At the one-shot HSE06 on r²SCAN+rVV10 orbitals and geometries level, a substrate-free Hf0.5Zr0.5O2 film with a thickness of 6 cation layers, cut parallel to the (001) plane of the polar Pca21 crystal (polar c axis, alternating Hf and Zr planes, 3 H2O adsorbed on each surface per 26 Å² cell, surfaces labeled by the as-cut polarization) (remark: not checked against measurements; the film left that phase as it relaxed, and what it became depends on the search) shows a surface excess energy per unit area relative to the parent crystal and gaseous H2O at 0 K, averaged over both sides of -0.147 J m-2 and a relative energy ΔE taking the bulk m-phase (P21/c) and isolated H2O at 0 K as zero of 26.3 meV per cation.
At the LDA on r²SCAN+rVV10 geometries level, a nonpolar o-phase (Pbcn) ZrO2 (101) film with 8 layers of metal ions and vacuum on both sides (hkl relative to a 5.0 Å × 5.6 Å × 5.2 Å cell, unpassivated) (remark: not checked against measurements; the Pbcn crystal isn't quite a minimum; the film left that phase as it relaxed, and what it became depends on the search) shows a surface excess energy per unit area relative to the parent crystal, averaged over both sides of 1.138 J m-2, an energy with respect to the bulk monoclinic (P21/c) phase of 558.0 meV per cation and a magnitude of the vacuum-level offset between the two faces of 0.01 eV.